Calculated properties

Crystal; Space group; Theory; Result
Tb2Ni2Sn; P4/mbm, no. 127; r2SCAN meta-GGA; "plasma frequency 3.97 eV; rms Fermi velocity 4.72 ×10⁵ m/s; resistivity times mean free path 15.7 ×10⁻¹⁶ Ω m²; lowest plasma frequency 3.27 eV; highest plasma frequency 5.09 eV; resistivity times mean free path along best axis 10.6 ×10⁻¹⁶ Ω m²"
BaLa; P4/nmm, no. 129; r2SCAN meta-GGA; "plasma frequency 2.63 eV; rms Fermi velocity 3.29 ×10⁵ m/s; resistivity times mean free path 25.1 ×10⁻¹⁶ Ω m²; lowest plasma frequency 2.15 eV; highest plasma frequency 2.84 eV; resistivity times mean free path along best axis 21.8 ×10⁻¹⁶ Ω m²"
LaPd2Zn2; C2/m, no. 12; r2SCAN meta-GGA; "plasma frequency 4.67 eV; rms Fermi velocity 5.60 ×10⁵ m/s; resistivity times mean free path 13.7 ×10⁻¹⁶ Ω m²; lowest plasma frequency 3.77 eV; highest plasma frequency 5.25 eV; resistivity times mean free path along best axis 11.6 ×10⁻¹⁶ Ω m²"
Pt3Tl2; P6_3/mmc, no. 194; r2SCAN meta-GGA; "plasma frequency 1.89 eV; rms Fermi velocity 5.59 ×10⁵ m/s; resistivity times mean free path 82.3 ×10⁻¹⁶ Ω m²; lowest plasma frequency 1.87 eV; highest plasma frequency 1.93 eV; resistivity times mean free path along best axis 76.8 ×10⁻¹⁶ Ω m²"
AgTe2S; Cm, no. 8; r²SCAN+rVV10; "plasma frequency 3.11 eV; rms Fermi velocity 5.52 ×10⁵ m/s; resistivity times mean free path 29.0 ×10⁻¹⁶ Ω m²; lowest plasma frequency 1.37 eV; highest plasma frequency 4.06 eV; resistivity times mean free path along best axis 17.2 ×10⁻¹⁶ Ω m²"
YNiCu2; Cmcm, no. 63; r2SCAN meta-GGA; "plasma frequency 3.89 eV; rms Fermi velocity 4.46 ×10⁵ m/s; resistivity times mean free path 15.4 ×10⁻¹⁶ Ω m²; lowest plasma frequency 2.34 eV; highest plasma frequency 4.49 eV; resistivity times mean free path along best axis 11.8 ×10⁻¹⁶ Ω m²"
AgNp2I8; C2/m, no. 12; r²SCAN+rVV10; "plasma frequency 0.44 eV; rms Fermi velocity 0.92 ×10⁵ m/s; resistivity times mean free path 261 ×10⁻¹⁶ Ω m²; lowest plasma frequency 0.14 eV; highest plasma frequency 0.61 eV; resistivity times mean free path along best axis 139 ×10⁻¹⁶ Ω m²"
ZnAl3; R-3m; r2SCAN meta-GGA; "plasma frequency 10.53 eV; rms Fermi velocity 14.1 ×10⁵ m/s; resistivity times mean free path 6.51 ×10⁻¹⁶ Ω m²; lowest plasma frequency 10.52 eV; highest plasma frequency 10.56 eV; resistivity times mean free path along best axis 6.44 ×10⁻¹⁶ Ω m²"
CoRh2; Cm, no. 8; r2SCAN meta-GGA; "plasma frequency 5.13 eV; rms Fermi velocity 3.53 ×10⁵ m/s; resistivity times mean free path 7.45 ×10⁻¹⁶ Ω m²; lowest plasma frequency 4.59 eV; highest plasma frequency 6.04 eV; resistivity times mean free path along best axis 5.74 ×10⁻¹⁶ Ω m²"
SrPdSn6; Amm2, no. 38; r2SCAN meta-GGA; "plasma frequency 4.86 eV; rms Fermi velocity 7.49 ×10⁵ m/s; resistivity times mean free path 16.5 ×10⁻¹⁶ Ω m²; lowest plasma frequency 3.90 eV; highest plasma frequency 5.62 eV; resistivity times mean free path along best axis 12.9 ×10⁻¹⁶ Ω m²"
MoMn5; F-43m, no. 216; r2SCAN meta-GGA; "plasma frequency 2.58 eV; rms Fermi velocity 2.11 ×10⁵ m/s; resistivity times mean free path 16.5 ×10⁻¹⁶ Ω m²"
Pd7Bi2Se2; C2/m, no. 12; r2SCAN meta-GGA; "plasma frequency 3.57 eV; rms Fermi velocity 4.96 ×10⁵ m/s; resistivity times mean free path 20.5 ×10⁻¹⁶ Ω m²; lowest plasma frequency 3.01 eV; highest plasma frequency 4.45 eV; resistivity times mean free path along best axis 14.3 ×10⁻¹⁶ Ω m²"
TiNbCu2Si4; P4mm, no. 99; r2SCAN meta-GGA; "plasma frequency 2.87 eV; rms Fermi velocity 4.88 ×10⁵ m/s; resistivity times mean free path 30.4 ×10⁻¹⁶ Ω m²; lowest plasma frequency 1.45 eV; highest plasma frequency 3.36 eV; resistivity times mean free path along best axis 22.3 ×10⁻¹⁶ Ω m²"
Pd9Cu2Sn; P4/mmm, no. 123; r2SCAN meta-GGA; "plasma frequency 3.62 eV; rms Fermi velocity 2.91 ×10⁵ m/s; resistivity times mean free path 13.6 ×10⁻¹⁶ Ω m²; lowest plasma frequency 3.06 eV; highest plasma frequency 3.87 eV; resistivity times mean free path along best axis 11.8 ×10⁻¹⁶ Ω m²"
TiZn; P4/mmm; r2SCAN meta-GGA; "plasma frequency 4.75 eV; rms Fermi velocity 5.15 ×10⁵ m/s; resistivity times mean free path 11.5 ×10⁻¹⁶ Ω m²; lowest plasma frequency 3.81 eV; highest plasma frequency 5.16 eV; resistivity times mean free path along best axis 9.76 ×10⁻¹⁶ Ω m²"
Pb2ZnCoO6; R3; r²SCAN+U; "plasma frequency 0.49 eV; rms Fermi velocity 1.98 ×10⁵ m/s; resistivity times mean free path 646 ×10⁻¹⁶ Ω m²; lowest plasma frequency 0.46 eV; highest plasma frequency 0.50 eV; resistivity times mean free path along best axis 605 ×10⁻¹⁶ Ω m²"
FrZn3F9; P6/mmm, no. 191; r2SCAN meta-GGA; "plasma frequency 2.63 eV; rms Fermi velocity 3.19 ×10⁵ m/s; resistivity times mean free path 23.2 ×10⁻¹⁶ Ω m²; lowest plasma frequency 2.39 eV; highest plasma frequency 3.05 eV; resistivity times mean free path along best axis 17.3 ×10⁻¹⁶ Ω m²"
Li2HfAl9; P4/mmm, no. 123; r2SCAN meta-GGA; "plasma frequency 5.55 eV; rms Fermi velocity 8.10 ×10⁵ m/s; resistivity times mean free path 13.9 ×10⁻¹⁶ Ω m²; lowest plasma frequency 4.61 eV; highest plasma frequency 5.97 eV; resistivity times mean free path along best axis 12.1 ×10⁻¹⁶ Ω m²"
PdCu2; C2/m; r2SCAN meta-GGA; "plasma frequency 6.14 eV; rms Fermi velocity 7.69 ×10⁵ m/s; resistivity times mean free path 10.8 ×10⁻¹⁶ Ω m²; lowest plasma frequency 5.83 eV; highest plasma frequency 6.50 eV; resistivity times mean free path along best axis 9.70 ×10⁻¹⁶ Ω m²"
Sr3Rh2Sn4; C2/m, no. 12; r2SCAN meta-GGA; "plasma frequency 2.80 eV; rms Fermi velocity 3.79 ×10⁵ m/s; resistivity times mean free path 26.0 ×10⁻¹⁶ Ω m²; lowest plasma frequency 2.10 eV; highest plasma frequency 3.34 eV; resistivity times mean free path along best axis 21.1 ×10⁻¹⁶ Ω m²"
MnRuAs6; C2/m, no. 12; r2SCAN meta-GGA; "plasma frequency 1.11 eV; rms Fermi velocity 3.62 ×10⁵ m/s; resistivity times mean free path 162 ×10⁻¹⁶ Ω m²; lowest plasma frequency 1.06 eV; highest plasma frequency 1.17 eV; resistivity times mean free path along best axis 137 ×10⁻¹⁶ Ω m²"
Gd2CoGa8; P4/mmm, no. 123; r2SCAN meta-GGA; "plasma frequency 4.34 eV; rms Fermi velocity 6.08 ×10⁵ m/s; resistivity times mean free path 16.8 ×10⁻¹⁶ Ω m²; lowest plasma frequency 2.79 eV; highest plasma frequency 4.94 eV; resistivity times mean free path along best axis 13.3 ×10⁻¹⁶ Ω m²"
ScIr2PdB; P4/mmm, no. 123; r2SCAN meta-GGA; "plasma frequency 2.04 eV; rms Fermi velocity 3.89 ×10⁵ m/s; resistivity times mean free path 53.7 ×10⁻¹⁶ Ω m²; lowest plasma frequency 1.98 eV; highest plasma frequency 2.15 eV; resistivity times mean free path along best axis 36.8 ×10⁻¹⁶ Ω m²"
Sc8CP3Se3; R-3m, no. 166; r2SCAN meta-GGA; "plasma frequency 2.90 eV; rms Fermi velocity 3.32 ×10⁵ m/s; resistivity times mean free path 21.5 ×10⁻¹⁶ Ω m²; lowest plasma frequency 2.18 eV; highest plasma frequency 3.21 eV; resistivity times mean free path along best axis 17.9 ×10⁻¹⁶ Ω m²"